Simulation summary

* aqueous cleavage of the Si-Cl bond of Si(OSiH3)2(OH)-Cl (a cluster model of SiO2 with leftover Cl) by F⁻, with 3 extra explicit water molecules and 1 M etchant, via an associative route: LC-ωPBE-D3(BJ)/SMD//B3LYP-D4 (remark: this method missed its lab check) activation free energy at 25 °C (largest rise from the reactants or any earlier minimum) 36.1 kJ/mol, log10 of the reaction rate per bond in 1/s from the Eyring equation at 25 °C with 1 M etchant 6.5
* neutral Si–O bond hydrolysis in Si(OH)<sub>3</sub>–OSiH<sub>3</sub> (SiO<sub>2</sub> cluster model) in water, no further explicit waters, etchant at 1 mol/L, an alternative to the lowest path found, direct path with no adduct: ωB97M-V/C-PCM//B3LYP-D4 (remark: this method missed its lab check) activation free energy at 25 °C (largest rise from the reactants or any earlier minimum) 146.4 kJ/mol
* OH⁻ attack in water that cleaves the Ge–O bond of GeF<sub>3</sub>-OSiH<sub>3</sub> (a molecular model of SiGe oxide), with 3 extra explicit water molecules and 1 M etchant, via an associative route: ωB97M-V/SMD//B3LYP-D4 (remark: this method missed its lab check; rough, as its top isn't a saddle) activation free energy at 25 °C (largest rise from the reactants or any earlier minimum) 38.5 kJ/mol, log10 of the reaction rate per bond in 1/s from the Eyring equation at 25 °C with 1 M etchant 6.1
* the aqueous cleavage of the Ge-Ge bond of Ge(GeH3)(OH)2-GeH3 (a cluster model of germanium) by water, 3 further explicit waters, in pure water, an alternative to the lowest path found, direct path with no adduct: r²SCAN-D4/SMD//B3LYP-D4 (remark: this method missed its lab check; ωB97M-V's barriers for Ge and SiGe are far above those from measured etch rates) activation free energy at 25 °C (largest rise from the reactants or any earlier minimum) 125.0 kJ/mol
* aqueous reaction in which H<sub>2</sub>O<sub>2</sub> oxidizes the silicon–silicon bond of SiHF-Si on an edge of the hydrogen-capped ten-silicon cage representing the silicon (100) face, multistep oxidation in 1 M etchant with 3 extra explicit solvent waters: LC-ωPBE-D3(BJ)/SMD//B3LYP-D4 (remark: this method missed its lab check) activation free energy at 25 °C (largest rise from the reactants or any earlier minimum) 108.4 kJ/mol, log10 of the reaction rate per bond in 1/s from the Eyring equation at 25 °C with 1 M etchant -6.2
* Zn–O scission by HF<sub>2</sub>⁻(aq) in a cluster model of In, Ga, Zn or Sn oxide such as IGZO or ITO (Zn(OH)(H<sub>2</sub>O)<sub>2</sub>–OGa(OH)<sub>2</sub>(H<sub>2</sub>O)), 3 additional explicit waters, etchant concentration 1 mol L⁻¹, via initial coordination of the entering ligand to the metal, not the lowest route located: PBE0-D3(BJ)/SMD//B3LYP-D4 (remark: this method missed its lab check; the metal has fewer neighbors than in many solids, so may react far more easily than its film; the metal may hold too few waters; ωB97M-V's barriers on metals are below measured ones; forms with a further bridge, which can be much lower, were left out) activation free energy at 25 °C (largest rise from the reactants or any earlier minimum) 32.6 kJ/mol
* hydrolytic Si–O cleavage facilitated by aqueous H<sub>2</sub>PO<sub>4</sub>⁻ in a Si(OH)<sub>2</sub>F-OSiH<sub>3</sub> cluster representing SiO<sub>2</sub>, plus 3 explicit H2O, etchant conc. 1 M, proceeding associatively on a path other than the lowest found: LC-ωPBE-D3(BJ)/SMD//B3LYP-D4 (remark: this method missed its lab check) activation free energy at 25 °C (largest rise from the reactants or any earlier minimum) 55.9 kJ/mol
* aqueous oxidation of the Si-Si bond of Si(SiH3)(CH3)(OH)-SiH3 (a cluster model of silicon with carbon) by H2O2, multistep oxidation in 1 M etchant with 3 extra explicit solvent waters: ωB97M-V/SMD//B3LYP-D4 (remark: this method missed its lab check) activation free energy at 25 °C (largest rise from the reactants or any earlier minimum) 119.2 kJ/mol, log10 of the reaction rate per bond in 1/s from the Eyring equation at 25 °C with 1 M etchant -8.1, log10 of the bimolecular Eyring rate constant per bond (L mol⁻¹ s⁻¹, 25 °C, dilute limit) -8.1
* Si–O bond-breaking step in the wet etching of SiO<sub>2</sub> (modeled by the Si(OH)<sub>3</sub>-OSi(OH)<sub>3</sub> cluster) by CH3COOH(aq), with 3 extra explicit water molecules and 1 M etchant, via an associative route: r²SCAN-D4/SMD//B3LYP-D4 (remark: this method missed its lab check) activation free energy at 25 °C (largest rise from the reactants or any earlier minimum) 68.8 kJ/mol, log10 of the reaction rate per bond in 1/s from the Eyring equation at 25 °C with 1 M etchant 0.7
* H<sub>2</sub>SO<sub>4</sub>-mediated W–O bond scission in the WO<sub>3</sub> model cluster WO<sub>2</sub>(OH)-OWO<sub>2</sub>OH in water, explicit solvation by 3 extra waters, 1 molar etchant in preassociated form, bond from metal to entering group formed first: PBE0-D3(BJ)/SMD//B3LYP-D4 (remark: this method missed its lab check; a lower path may exist; the metal has fewer neighbors than in many solids, so may react far more easily than its film; the metal may hold too few waters; ωB97M-V's barriers on metals are below measured ones; forms with a further bridge, which can be much lower, were left out) activation free energy at 25 °C (largest rise from the reactants or any earlier minimum) 40.5 kJ/mol, base-10 logarithm of the per-bond Eyring rate in s⁻¹ at 25 °C and a pre-associated etchant concentration of 1 mol L⁻¹ 5.7
* the aqueous oxidation of the Ge-H bond of GeH(SiH3)2-H (a cluster model of SiGe) by H2O2, 3 further explicit waters, etchant at 1 mol/L, one-step oxidation: ωB97M-V/C-PCM//B3LYP-D4 (remark: this method missed its lab check; B3LYP-D4 and ωB97M-V disagree, so the saddle may be misplaced; probably too high, as this functional overestimates saddles with a long O-O bond; ωB97M-V's barriers for Ge and SiGe are far above those from measured etch rates) activation free energy at 25 °C (largest rise from the reactants or any earlier minimum) 169.5 kJ/mol, log10 of the reaction rate per bond in 1/s from the Eyring equation at 25 °C with 1 M etchant -16.9
* HCl-induced Si–H bond breaking in the silicon model cluster Si(SiH<sub>3</sub>)<sub>3</sub>–H in water, with 3 extra waters treated explicitly, 1 mol L⁻¹ preassembled etchant, direct pathway involving no adduct: ωB97M-V/C-PCM//B3LYP-D4 (remark: this method missed its lab check) activation free energy at 25 °C (largest rise from the reactants or any earlier minimum) 106.7 kJ/mol, base-10 logarithm of the per-bond Eyring rate in s⁻¹ at 25 °C and a pre-associated etchant concentration of 1 mol L⁻¹ -5.9
* Al–O bond-breaking step in the wet etching of Al<sub>2</sub>O<sub>3</sub> (modeled by the Al(OH)<sub>2</sub>(H<sub>2</sub>O)-OAl(OH)<sub>2</sub>(H<sub>2</sub>O) cluster) by CH3COOH(aq), 3 additional explicit water molecules, 1 M etchant, pathway in which the metal first binds the incoming group: LC-ωPBE-D3(BJ)/SMD//B3LYP-D4 (remark: this method missed its lab check; the metal has fewer neighbors than in many solids, so may react far more easily than its film; the metal may hold too few waters; ωB97M-V's barriers on metals are below measured ones; forms with a further bridge, which can be much lower, were left out) activation free energy at 25 °C (largest rise from the reactants or any earlier minimum) 55.4 kJ/mol, log10 of the reaction rate per bond in 1/s from the Eyring equation at 25 °C with 1 M etchant 3.1
* F⁻-promoted hydrolytic cleavage of the Si–N bond of Si(OH)<sub>3</sub>-NHSiH<sub>3</sub> (a cluster representing silicon nitride) in water, 3 more waters included explicitly, 1 mol dm⁻³ etchant, proceeds directly with no adduct: LC-ωPBE-D3(BJ)/SMD//B3LYP-D4 (remark: this method missed its lab check; ωB97M-V's Si-N barriers are far below those from measured etch rates) activation free energy at 25 °C (largest rise from the reactants or any earlier minimum) 79.3 kJ/mol, log10 of the reaction rate per bond in 1/s from the Eyring equation at 25 °C with 1 M etchant -1.1
* nucleophilic cleavage by F⁻ of the Si–N bond in the Si(NH<sub>2</sub>)F<sub>2</sub>-NHSiH<sub>3</sub> cluster model of Si3N4 in aqueous media, with 3 extra explicit water molecules and 1 M etchant, via an associative route: ωB97M-V/C-PCM//B3LYP-D4 (remark: this method missed its lab check; ωB97M-V's Si-N barriers are far below those from measured etch rates) Gibbs free energy of activation ΔG‡ at 25 °C for the greatest climb from the reactants or any previously reached minimum (whether or not on the path) 60.9 kJ/mol, log10 of the reaction rate per bond in 1/s from the Eyring equation at 25 °C with 1 M etchant 2.1
* Si(NHSiH<sub>3</sub>)<sub>2</sub>(NH<sub>2</sub>)-NH<sub>2</sub> + H2O reaction in aqueous solution (Si–N cleavage, silicon nitride cluster model), microsolvated by 3 additional waters, in pure water, associative channel: ωB97M-V/SMD//B3LYP-D4 (remark: this method missed its lab check; ωB97M-V's Si-N barriers are far below those from measured etch rates) activation free energy at 25 °C (largest rise from the reactants or any earlier minimum) 81.8 kJ/mol, log10(k<sub>Eyring</sub>/s⁻¹) per bond at 25 °C in pure water -1.5